| compound | space group | system | method | remark | Fermi contact term for ⁶⁹Ga [MHz] | axial hyperfine coupling constant b of ⁶⁹Ga (with A∥ = a + 2b) [MHz] |
|---|---|---|---|---|---|---|
| wurtzite GaN | #186 | Sc–F complex (Sc$_{Ga}$–F$_{i}$), charge 0, spin 1/2, about Cs symmetry, nucleus: Ga with 4 N at 1.95 to 1.96 Å, 2.7 Å from the atom with the most spin | r2SCAN on HSE06 geometries | this charge is never the stable one; the isotropic part lacks core polarization; in a test radical the isotropic part was over 25% off the all-electron value | -24.9 | 0.61 |